Computed values

Compound  Symmetry  Functional  Formation energy from the elements [eV atom⁻¹]
ordered Si₀.₅Sn₀.₅  I4̄m2  PET-OMat-S (machine-learned potential)  0.4